First-principles data

A neutral Ga vacancy in SrCuGaSi2 in I-4m2 (25-atom cell) was studied in r²SCAN+D4, where its density of states within about 0.4 eV of the Fermi level equals 0.246 states/eV per atom.
The point defect Cd_Ga (site 2 of 2) in β-Ga2Se3 (1 of 20 replaced) was studied in r²SCAN+rVV10 (remark: doubtful: it includes the strain energy of another functional's geometry), where its substitution energy equals 1.00 eV.
Within r²SCAN+D3(BJ), the point defect Al_C in trigonal K2PtC6N6 in P-31m, no. 162 (1 of 18 replaced) is found to have a net spin moment of the cell of 1 μB and a largest spin moment on one atom of 0.675 μB.
The point defect V_Ta^0 in monoclinic TaPt2SSe5 in Cm, no. 8 (36-atom supercell, elemental reference states) was studied in SevenNet-0 (machine-learned potential) (remark: doubtful: it includes the strain energy of another functional's geometry), where its defect formation energy equals 3.24 eV.